Within DFT-PBEsol, SnGe$_3$Si$_{12}$ (R3m, No. 160) (biaxially strained by +1.5% in the (0001) plane, cell otherwise fixed) is found to have an energy relative to the unstrained cell of 5.725 meV/atom and a mean in-plane stress, positive in tension of 2.850 GPa.